With hybrid DFT (HSE06), we obtain for Fe on Al's site in YAG (Y3Al5O12) (Ia-3d) (on the 24d site with 4 O neighbours at a mean 1.77 Å) (remark: this method missed its lab check on levels) an emission FWHM at 300 K for hole capture in charge state -1 of 0.74 eV.

Calculations on the O–Se complex (O$_\text{i}$–Se$_\text{Si}$) in diamond cubic silicon (Fd$\bar{3}$m) (ground-state structure at each charge state q) with DD-r2SCAN yield a relaxation volume in charge state +2 with the Fermi level at the valence band maximum of 16.8 Å³, a trace of the relaxation volume tensor for q = +2, E$_{F}$ at the CBM of 11.4 Å³, a lower bound over defect orientations of the formation energy change per unit tensile biaxial strain in the (001) plane, charge +2, Fermi level at VBM of -134 meV/%, a maximum dE_f/dε over defect orientations for biaxial tensile strain in the (001) plane, q = +2, E$_{F}$ at the VBM of -126 meV/%, a strain sensitivity of the defect formation energy under [110] uniaxial tensile stress, signed minimum over orientations (q = +2, Fermi level at VBM) of -116 meV/% and a maximum strain derivative of the defect formation energy over orientations, uniaxial tension along [110], charge state +2, Fermi level at the VBM of -9 meV/%.